First-principles data

| Compound | Symmetry | System | Theory | Result |
|---|---|---|---|---|
| InAu<sub>5</sub>Al | P4/mmm | - | DFT (PBEsol) | density of states within about 0.2 eV of the Fermi energy 0.289 states/eV per atom |
| Lu<sub>2</sub>CrAuC | P4/mmm | at 4 GPa | r²SCAN+rVV10 | density of states within about 0.2 eV of the Fermi energy 0.333 states/eV per atom; spin polarisation near the Fermi level 27.86 % |
| TiPtRhZn | I-4m2 | on the lattice of TiPtNiZn | mBEEF | density of states within about 0.2 eV of the Fermi energy 0.383 states/eV per atom; avg. Fermi velocity v<sub>F</sub> 6.046 10⁵ m/s |
| Au<sub>2</sub>B | P6<sub>3</sub>/mmc | - | optPBE-vdW | density of states within about 0.2 eV of the Fermi energy 0.351 states/eV per atom |